Computed values

adsorbed CHOH on Ir(100)
functional: RPBE//rev-vdW-DF2
remark: the same calculation in rev-vdW-DF2 missed its lab check
ΔEf (vs. CH4(g), H2O(g), H2(g)): 1.35 eV

substitutional Au on the Si site near the interface in the HfO2/SiO2/Si0.75Ge0.25(001) stack, Si0.75Ge0.25 strained to Si, 3.0 Å into the Si0.75Ge0.25 from interface 1, its upper (001) face against SiO2
functional: HISS
remark: one site in one model
E(0/-1) − EV, with EV of Si0.75Ge0.25: 0.40 eV

H3PO4-mediated hydrolytic cleavage of the Si–Si bond of the silicon model cluster Si(SiH3)2F-SiH3 in water, associative pathway, 3 additional explicit waters, etchant concentration 1 mol/L
functional: ωB97M-V/SMD//B3LYP-D4
remark: this method missed its lab check
gas-phase electronic contribution to ΔG‡ at 25 °C: 52.8 kJ/mol
solvation contribution to the Gibbs free energy of activation (implicit solvent, 25 °C): 9.1 kJ/mol
zero-point energy contribution to the Gibbs free energy of activation at 25 °C: -6.0 kJ/mol
thermal correction to ΔH‡ at 25 °C (ZPE not included): -0.9 kJ/mol
entropic contribution (−TΔS‡) to the Gibbs free energy of activation at 25 °C: 57.3 kJ/mol

Nb(111)/w-AlN(0001)/Nb(111) capacitor in short circuit, 8 cation layers, mismatch taken up by straining the bcc Nb, abrupt interfaces, no domain walls
functional: TASK on r2SCAN+rVV10 geometries
remark: not checked against measurements; an electrode reconstructed
out-of-plane electric field in the film (negative when opposite to the polarization): 1.6 MV/cm

Si-terminated TaSi2(10-12) surface with one Si atom at 1.9 Å depth replaced by Nb
functional: RPBE on rescaled rev-vdW-DF2 geometries
remark: the same calculation in rev-vdW-DF2 missed its lab check on pure metals
formation energy of substitutional Nb on the Si site (referenced to the elemental solids): 1.70 eV
segregation energy E_seg with respect to the same type of site at a depth of 4.2 Å (negative if this site is favoured): -0.10 eV

amorphous mixed oxide of indium, gallium and zinc in the atomic proportions 3:2:1, O atom (neighbours In at 2.04 Å (which has 6 O), In at 2.07 Å (5 O), In at 2.12 Å (6 O); 2.58 Å from the defect) at an O vacancy (charge 0; the missing O was bonded to 3 In and 1 Ga; nearest metals Ga at 1.6 Å, In at 2.0 Å, In at 2.6 Å, In at 2.6 Å and In at 3.6 Å), 1 eV broadening applied, energy calibrant: measured ZnO peak
functional: r2SCAN with a full core hole
remark: such values missed their lab check; a learned potential made the glass
O K-edge absorption onset at a cross section of 0.25 Mb: 531.15 eV
centroid energy of the O K-edge absorption spectrum between 528 and 548 eV: 538.35 eV
O K-edge XAS peak position (1st of 2 peaks): 532.8 eV
O K-edge XAS peak position (peak 2 of 2): 538.9 eV

α-cristobalite SiO2(101) with 4.9 single silanols per nm², reaction O-H* + SiCl4 + pyridine → O-SiCl3* + pyridine·HCl (first ligand exchange), 1.63 nm² cell
functional: transition-state theory on HSE06-D3(BJ)//r2SCAN+rVV10 with a ωB97M-V cluster correction
remark: r2SCAN+rVV10 missed its lab check on barriers
base-10 logarithm of the forward reaction rate constant (s⁻¹) from the adsorbed complex at 100 °C: 3.7
base-10 logarithm of the forward reaction rate constant (s⁻¹) from the adsorbed complex at 200 °C: 5.4
base-10 logarithm of the forward reaction rate constant (s⁻¹) from the adsorbed complex at 300 °C: 6.5
base-10 logarithm of the forward reaction rate constant (s⁻¹) from the adsorbed complex at 400 °C: 7.2

distorted, bare (100) slab of cubic TaN, surface Ta atom (bonded to 5 N, and to In of the adsorbate; 0.7 Å below the adsorbate-free surface's top heavy atom) beside reacted InCl3 (split into Cl2In (on Ta) and Cl (on Ta)), adsorption density 0.65 nm⁻²
functional: r2SCAN on r2SCAN+rVV10 geometries
remark: the thin slab distorts; the surface is metastable, as it has a lower form; other products may be lower
Bader effective charge of tantalum in the ground state: 1.78 e
Bader charge on core-ionised Ta, counting the hole's positive charge: 1.26 e

Hf(N(CH3)2)4(NH2)* → Hf(N(CH3)2)4* + NH2* on Hf/N-terminated HfN(100)
functional: harmonic transition-state theory on RPBE//rev-vdW-DF2
base-10 logarithm of the forward reaction rate constant in s⁻¹ at 200 °C: 3.4
base-10 logarithm of the forward reaction rate constant in s⁻¹ at 300 °C: 5.2
base-10 logarithm of the forward reaction rate constant in s⁻¹ at 400 °C: 6.4
log₁₀(k_−1/s⁻¹), reverse step, per site with θ = 1 for each reacting adsorbate, T = 300 °C: 8.3

InGaZnO4 in a low-density amorphous state at 4.75 g/cm³, Zn atom (bonded to 4 O; 3.27 Å from the defect) at an O vacancy with one H 4.3 Å away (charge +1; as H on metal; the missing O was bonded to 2 In and 1 Ga; the metals nearest to the vacant site are Ga at 1.9 Å, In at 2.4 Å, In at 2.9 Å, Zn at 3.3 Å and Zn at 4.0 Å)
functional: HSE06 on r2SCAN geometries
remark: such values missed their lab check; a learned potential made the glass
C_Q(⁶⁷Zn): 42.9 MHz

aqueous cleavage of the Si-O bond of Si(OH)3-OC2H5 (a cluster model of deposited SiO2) by HF with H3O⁺, 3 more waters included explicitly, 1 mol dm⁻³ etchant with its components already associated, proceeds associatively
functional: ωB97M-V/C-PCM//B3LYP-D4
remark: this method missed its lab check; the change with temperature is unreliable
log10(k_Eyring/s⁻¹) per bond at 80 °C with 1 mol/L pre-associated etchant: 1.5

reaction Mo(C6H6)2* → Mo(cyclo[CCHCHCHCHCH])(C6H6)* + H* on Si-terminated tetragonal MoSi2(112) precovered with 19.4 Mo per nm², cell cross-section 1.65 nm^2
functional: r2SCAN+rVV10//rev-vdW-DF2
remark: the same calculation in rev-vdW-DF2 missed its lab check on clean surfaces' barriers; the barrier may be far too high, as the path may not begin at the reactant's lowest pose; the surface itself rearranges
transition-state energy relative to the gas-phase reactant: -5.53 eV

dissociation of adsorbed H2O into adsorbed OH and H on I-precovered Mo(110) (6.2 I atoms per nm²), cell cross-section 1.12 nm^2
functional: harmonic transition-state theory on optB88-vdW//rev-vdW-DF2
remark: the same calculation in rev-vdW-DF2 missed its lab check on clean surfaces' barriers; any barrier to entering the layer is left out
log₁₀ of the reaction probability per gas-surface collision at 300 °C, without blocking by the layer: -3.2

amorphous Ga2O3, O atom (neighbours Ga at 1.83 Å (which has 4 O), Ga at 1.89 Å (5 O), Ga at 2.14 Å (5 O); 1.59 Å from the defect) at an O vacancy (charge +2; the missing O was bonded to 3 Ga; nearest metals Ga at 1.4 Å, Ga at 2.0 Å, Ga at 2.3 Å, Ga at 2.7 Å and Ga at 3.3 Å)
functional: r²SCAN
remark: not checked against measurements; a learned potential made the glass; without the cell's charged background, about 0.2 eV higher per unit of positive charge; with the core hole its sign may differ
initial-state oxygen 1s core-electron binding energy minus its mean value in the film without defects: -0.60 eV
change in the atom's initial-state O 1s binding energy on introducing the defect: -0.75 eV

MoO2Cl2 adsorbed on bare Ru(10-10), coverage 1.09 per nm², intact
functional: r2SCAN+rVV10
remark: at best metastable, as a reacted form is lower in r2SCAN+rVV10
q_ads (Bader, net): -1.46 e
adsorbate-induced work-function shift, Δφ: 0.16 eV

hydroxyl-terminated α-Al2O3(0001) at a bridging OH coverage of 15.3 nm⁻², O atom (in Cl2OV; bonded to V; accepting an H bond from O) of the adsorbed product of the step O-H* + VOCl3 → O-VOCl2* + HCl, adsorption density 0.73 nm⁻²
functional: r2SCAN ΔSCF on r2SCAN+rVV10 geometries
remark: not checked against measurements; the product may have lower forms
O 1s binding-energy shift excluding final-state relaxation, relative to O bound to V in gaseous VOCl3: -2.27 eV

bare (110) surface of NiAl, ordered monolayer of the carboxylic acid C19H38O2 (R-COOH → RCOO* + ½ H2, R = octadecyl), 4.33 molecules/nm², 1 per cell
functional: BEEF-vdW on rev-vdW-DF2 geometries
remark: this kind of calculation missed its lab check; such changes were mostly too negative
work function change upon coating: -1.71 eV

ordered Hf0.5Zr0.5O2 (space group No. 7), La replacing Zr adjacent to Y replacing Zr, ordered alloy, lowest-energy configuration for each charge state
functional: HSE
remark: the pair may not be bound; not checked against measurements
ΔEf (q = -2, EF = E_VBM) at a hydrostatic volume change ΔV/V0 = -1.5%: 446 meV
ΔEf (q = -2, EF = E_VBM) at a hydrostatic volume change ΔV/V0 = +1.5%: -423 meV
strain-induced shift in formation energy under -2% in-plane biaxial strain on (001), q = -2, EF = E_VBM: 735 meV
strain-induced shift in formation energy under +2% in-plane biaxial strain on (001), q = -2, EF = E_VBM: -659 meV
change in defect formation energy at -1% strain under uniaxial stress along [100], charge state -2, Fermi level at the VBM: 54 meV
change in defect formation energy at +1% strain under uniaxial stress along [100], charge state -2, Fermi level at the VBM: -51 meV

4H-SiC, Pd replacing Si, 4H polytype, charge 0, spin 1, on the hexagonal site of Si, about Cs symmetry, nucleus: C with 4 Si at 1.87 to 1.89 Å, 4.79 Å from the atom with the most spin
functional: PBEsol on HSE06 geometries
remark: the ground state is unsure
isotropic ¹³C hyperfine coupling constant: 5.53 MHz
b(¹³C) (where A∥ = a + 2b): 1.29 MHz
Voronoi spin population of the atom: 0.024 electrons

single Pb atom on Se-deficient freestanding monolayer 1T-HfSe2, one Se atom removed from the top surface
functional: rev-vdW-DF2 on r2SCAN+rVV10 geometries
remark: the same calculation in r2SCAN+rVV10 missed its lab check; may not be converged
saddle-point energy for permeation relative to the free atom: 0.63 eV
relative energy of the pass-through transition state (zero: adatom on pristine sheet): 2.81 eV

rutile GeO2, As replacing Ge adjacent to As replacing Ge, most stable configuration of each charge state
functional: HSE
remark: the pair may not be bound; not checked against measurements
lowest principal elastic dipole moment at charge +2 and EF = Ev (positive sign: defect expands the lattice): -4.4 eV
middle principal elastic dipole moment at charge +2, Fermi level at VBM (sign convention: positive expands the crystal): -0.8 eV
largest principal value of the elastic dipole tensor in charge state +2 with the Fermi level at the VBM (positive for lattice expansion): 0.0 eV

2H-MoSe2 (P63/mmc) doped on the Se site to Te/(Te + Se) = 6.25% (2.0×10²¹ cm⁻³), bulk layered solid, periodic dopant array in the neutral charge state, lattice constrained to that of the undoped solid (r2SCAN+rVV10)
functional: r2SCAN+rVV10
remark: not checked against measurements
average relative lattice constant change expected on relaxing the supercell: 0.577 %
(c − c₀)/c₀ expected on cell optimisation: 0.949 %
relative change in lattice parameter perpendicular to c at zero stress: 0.391 %
dopant lattice expansion coefficient β = (Δa/a)/N: 2.86 Å^3
calculated ΔEg from dopant-induced strain only: 0.041 eV

SiH3SiH2SiH2 on nickel-terminated δ-Ni2Si(100) (axes b < a < c) with a pre-existing CO coverage of 5.7 per nm², cell cross-section 1.05 nm^2
functional: RPBE//rev-vdW-DF2
remark: the same calculation in rev-vdW-DF2 missed its lab check on clean surfaces; the layer rearranges into a higher form than its reference, and a lower one may exist; an adsorbate has partly split
change in adsorption energy relative to the clean surface (positive = weaker binding): 2.36 eV

SiH2Cl2(a) → SiHCl2(a) + H(a) on Si-terminated t-WSi2(112) predosed to a coverage of 12.9 O atoms/nm², cell cross-section 1.24 nm^2
functional: harmonic transition-state theory on r2SCAN+rVV10//rev-vdW-DF2
remark: the same calculation in rev-vdW-DF2 missed its lab check on clean surfaces' barriers; the surface itself rearranges; the barrier may be too high, as the path starts above the reactants' lowest state; the layer rearranges into a higher form than its reference, and a lower one may exist; may include a further rebuilding of the surface
base-10 logarithm of the forward reaction rate constant in s⁻¹ at 200 °C: -8.8
base-10 logarithm of the forward reaction rate constant in s⁻¹ at 300 °C: -5.2
base-10 logarithm of the forward reaction rate constant in s⁻¹ at 400 °C: -2.7
log₁₀(k_−1/s⁻¹), reverse step, per site with θ = 1 for each reacting adsorbate, T = 300 °C: -8.3